Computed values

DFT (r2SCAN) gives an O atom (bonded to 2 Ga and 1 Zn; 3.01 Å from the defect) at an O vacancy holding two H (charge 0; as two H on metals; the missing O was bonded to 1 In and 2 Ga; nearest metals Ga at 2.0 Å, Ga at 2.0 Å, In at 2.4 Å, Zn at 2.9 Å and Zn at 3.0 Å) in amorphous InGaZnO4 (remark: such values missed their lab check; a learned potential made the glass) a nuclear quadrupole coupling constant C_Q of ¹⁷O of 4.85 MHz and an electric field gradient asymmetry parameter of 0.29.